Sn substituting for Ti in HfTiCO in R3m (1 in 7) was studied in MACE-MPA-0 (machine-learned potential), where its substitution energy equals 4.43 eV. Pb_{In} in InScN₂ in R3̄m (under -2% of biaxial strain in the (0001) plane ({111} on the underlying cubic axes), 1 in 7) was studied in GGA-PBEsol, where its substitution energy equals 2.72 eV. Se substituting for Bi in In3AlAs3Bi in Amm2 (1 in 4) was studied in LDA, where its substitution energy equals -1.29 eV. Cu substituting for Fe (12-fold site) in Fe2As in P4/nmm (1 in 16) was studied in GGA-PBEsol, where its substitution energy equals 0.72 eV. Li_{Al} in B2 nickel monoaluminide (1 in 16) was studied in GGA-PBE, where its substitution energy equals 0.85 eV. I_{Te} (site 4 of 4) in Sc₄GeTe₇ in P3̄m1 (1 in 21) was studied in r2SCAN+rVV10, where its substitution energy equals 0.77 eV. Hg_{In} (site 1 of 2) in AlGa₂In₃P₆ in P1 (1 in 9) was studied in SevenNet-l3i5 (machine-learned potential), where its substitution energy equals 1.05 eV. Within PBE+D3(BJ), Ge_{Sb} (next to 3 Al and 1 Ga) in AlGa₂AsSb₂ in P3m1 (1 in 8) (remark: doubtful: it includes the strain energy of another functional's geometry) is found to have a substitution energy of 0.52 eV. Mo substituting for Zr in ZrTi2N3 in I4/mmm (1 in 5) was studied in SCAN (remark: doubtful: it includes the strain energy of another functional's geometry), where its substitution energy equals 3.12 eV. Ge_{In} in SnInAg₆ in P4/mmm (1 in 4) was studied in SevenNet-0 (machine-learned potential), where its substitution energy equals 0.56 eV. Li_{Na} (site 3 of 3) in Na₅Cl₄Br in C2/m (1 in 15) was studied in MACE-MPA-0 (machine-learned potential), where its substitution energy equals 0.14 eV. In_{Sn} in MoSnSe₄ in P6̄m2 (1 in 4) was studied in LDA (remark: doubtful: it includes the strain energy of another functional's geometry), where its substitution energy equals -0.37 eV. B_{N} (next to 1 Hf and 5 Ti) in HfTiCN in P4mm (1 in 8) was studied in GGA-PBEsol, where its substitution energy equals 2.76 eV. Hg_{Na} in Be₂Na₂O₃ in P2₁/c (1 in 8) was studied in MACE-MPA-0 (machine-learned potential), where its substitution energy equals 4.29 eV. Within PET-MAD-S 1.6 (machine-learned potential), Na substituting for Zr in Hf3ZrC4 in Pmmm (1 in 4) is found to have a substitution energy of 6.53 eV. Sn_{Al} in Ga₃AlSb₄ in P4̄3m (1 in 4) was studied in PET-OMAD-S (machine-learned potential), where its substitution energy equals 0.34 eV. Sb_{As} in In₂AsP in P4̄m2 (1 in 8) was studied in PET-OMAD-S (machine-learned potential), where its substitution energy equals 0.45 eV. Within optB88-vdW, Ta substituting for Nb (site 1 of 2) in monoclinic NbTe2 in C2/m (1 in 9) (remark: doubtful: it includes the strain energy of another functional's geometry) is found to have a substitution energy of 0.33 eV. As substituting for S (site 1 of 3) in ZnS in R3m (1 in 12) was studied in revPBE (remark: doubtful: it includes the strain energy of another functional's geometry), where its substitution energy equals 2.30 eV. Within GGA-PBE, Fe_{Co} in NiCoTiSi₆ in P3m1 (1 in 4) is found to have a substitution energy of 0.40 eV. In substituting for Sn (site 2 of 2) in SnGe2 in P3m1 (1 in 8) was studied in SevenNet-l3i5 (machine-learned potential), where its substitution energy equals 0.17 eV. Zn substituting for Ni in IrCo2NiAl4 in P4/mmm (1 in 4) was studied in PET-OMat-S (machine-learned potential), where its substitution energy equals 1.46 eV. Cd substituting for Al (next to 3 As and 1 Sb) in Al2AsSb in R3m (1 in 14) was studied in PET-MAD-S 1.6 (machine-learned potential), where its substitution energy equals 0.63 eV. Within PET-OMat-S (machine-learned potential), Bi substituting for As (next to 4 Ga) in Ga2AlAs3 in P3m1 (1 in 12) is found to have a substitution energy of 1.21 eV.